Computed values

Within rev-vdW-DF2, hydrogen adatom on Si-terminated WSi<sub>2</sub>(112) (tetragonal) bearing 4.8 preadsorbed CH groups per square nanometre (slab cell with a surface area of 1.24 nm²) (remark: the surface itself rearranges) is found to have a sum of net atomic Bader charges over the adsorbate of -0.64 e, an adsorption-induced work function change of 0.02 eV and a top harmonic vibrational frequency of the adsorbed species of 1986 cm-1. CH<sub>3</sub>C(CH<sub>3</sub>)NCCH<sub>3</sub> adspecies on the Al termination of NiAl(100) was studied in rev-vdW-DF2, where its sum of net atomic Bader charges over the adsorbate equals -2.35 e, its work function change upon adsorption at one adsorbate per 1.0 nm² equals -0.22 eV and its top harmonic vibrational frequency of the adsorbed species equals 2994 cm-1. CHF<sub>3</sub> on Ge(100)(2×1) with a single OH and a single H on each dimer, the OH groups aligned on one side of the row (adsorbed as the whole molecule, 0.78 per square nanometre) was studied in r2SCAN+rVV10, where its adsorbate charge state from Bader charge analysis (net charge, electron gain negative) equals -0.03 e and its adsorption-induced vacuum level shift equals 0.01 eV. GeH<sub>4</sub>/GaN(0001) with NH<sub>2</sub> and NH<sub>3</sub> on the top-layer Ga atoms in a 3:1 ratio (adsorbed as the whole molecule, 0.95 per square nanometre) was studied in r2SCAN+rVV10 (remark: the slab has an unscreened polarization field), where its adsorbate charge state from Bader charge analysis (net charge, electron gain negative) equals 0.00 e and its adsorption-induced vacuum level shift equals 0.07 eV. Within r2SCAN+rVV10, AlMe2(OiPr) adsorbed on fluorinated rutile SnO2(110), with 4.7 terminal F and 4.7 bridging F per nm² (adsorbed as the whole molecule, 0.78 per square nanometre) (remark: the gap nearly closes, so it's sensitive to the cell and method; at best metastable, as a reacted form is lower in r2SCAN+rVV10) is found to have an adsorbate charge state from Bader charge analysis (net charge, electron gain negative) of 0.49 e and an adsorption-induced vacuum level shift of -1.35 eV. Within r2SCAN+rVV10, ruthenocene adsorbed on clean TaC(100) (adsorbed as the whole molecule, 0.78 per square nanometre) (remark: partly dissociated, with a bond stretched by over 18%) is found to have an adsorbate charge state from Bader charge analysis (net charge, electron gain negative) of -0.45 e and a work function change upon adsorption of -0.21 eV. AlH(CH<sub>3</sub>) adsorbed on the Al-terminated (110) face of Al<sub>3</sub>Ta after preadsorption of 3.6 N(CH<sub>3</sub>)<sub>2</sub> species per nm² (slab cell with a surface area of 1.4 nm²) was studied in rev-vdW-DF2 (remark: an adsorbed state may be short-lived), where its sum of net atomic Bader charges over the adsorbate equals 0.02 e, its adsorption-induced work function change equals 0.09 eV and its top harmonic vibrational frequency of the adsorbed species equals 2987 cm-1. N<sub>2</sub>H<sub>4</sub> on the Ru(10-15) surface at a 2,3-dimethyl-1,3-butadiene precoverage of 1.2 molecules nm⁻² (1.69 nm² cell, dmbd: 2,3-dimethylbutadiene) was studied in rev-vdW-DF2, where its sum of net atomic Bader charges over the adsorbate equals 0.15 e, its adsorption-induced work function change equals -0.52 eV and its top harmonic vibrational frequency of the adsorbed species equals 3403 cm-1. SiH<sub>3</sub>N(CH<sub>3</sub>)<sub>2</sub> adsorbed on the Si-terminated (110) face of Mo<sub>3</sub>Si after preadsorption of 3.7 PF<sub>3</sub> species per nm² (slab cell with a surface area of 1.35 nm²) was studied in rev-vdW-DF2 (remark: the layer rearranges into a higher form than its reference, and a lower one may exist), where its sum of net atomic Bader charges over the adsorbate equals -0.39 e, its adsorption-induced work function change equals -0.63 eV and its top harmonic vibrational frequency of the adsorbed species equals 3086 cm-1. SiH<sub>3</sub>SiH<sub>2</sub> adsorbed on the Si-terminated (10-12) face of TaSi<sub>2</sub> after preadsorption of 7.9 CH<sub>3</sub>O species per nm² (slab cell with a surface area of 1.53 nm²) was studied in rev-vdW-DF2 (remark: the surface itself rearranges; an adsorbed state may be short-lived; the layer has a lower arrangement that the search missed; the search may have missed a lower arrangement of the layer; may include a further rebuilding of the surface), where its sum of net atomic Bader charges over the adsorbate equals -0.64 e, its adsorption-induced work function change equals 0.06 eV and its top harmonic vibrational frequency of the adsorbed species equals 2151 cm-1. Within rev-vdW-DF2, NH3 adsorbed on Mo(110) precovered with 1.1 PhMe per nm² (slab cell with a surface area of 1.75 nm²) is found to have a sum of net atomic Bader charges over the adsorbate of 0.03 e, an adsorption-induced work function change of -0.31 eV and a top harmonic vibrational frequency of the adsorbed species of 3419 cm-1. Within rev-vdW-DF2, Hf(CH2)(CH3)Cp2 adsorbed on Si-terminated HfSi(210) (axes b < c < a) is found to have a sum of net atomic Bader charges over the adsorbate of -0.94 e, a work function change upon adsorption at one adsorbate per 2.14 nm² of -0.76 eV and a top harmonic vibrational frequency of the adsorbed species of 3154 cm-1. a SiClN(CH<sub>3</sub>)<sub>2</sub> surface species on ScSi(010) with Sc and Si in the topmost layer (axis lengths c < a < b) was studied in rev-vdW-DF2 (remark: some starts fell apart, so it may be short-lived), where its sum of net atomic Bader charges over the adsorbate equals -1.11 e, its work function change upon adsorption at one adsorbate per 1.16 nm² equals 0.84 eV and its top harmonic vibrational frequency of the adsorbed species equals 2961 cm-1. WCl6 adsorbed on bare monoclinic HfO2(-111) (coverage 0.76 per nm², intact) was studied in r2SCAN+rVV10 (remark: at best metastable, as a reacted form is lower in r2SCAN+rVV10; a bond of the surface opens), where its adsorbate charge state from Bader charge analysis (net charge, electron gain negative) equals -0.33 e and its adsorption-induced vacuum level shift equals 0.47 eV. Within rev-vdW-DF2, SiF2N(CH3)2 adsorbed on Si-terminated ZrSi2(021) (axes c < a < b) is found to have a sum of net atomic Bader charges over the adsorbate of -0.30 e, a work function change upon adsorption at one adsorbate per 0.92 nm² of -0.44 eV and a top harmonic vibrational frequency of the adsorbed species of 3026 cm-1. COOH adsorbed on Ir(211) precovered with 1.8 CH2CHCH2 per nm² (1.09 nm² cell) was studied in rev-vdW-DF2, where its sum of net atomic Bader charges over the adsorbate equals -0.41 e, its adsorption-induced work function change equals -0.05 eV and its top harmonic vibrational frequency of the adsorbed species equals 3511 cm-1.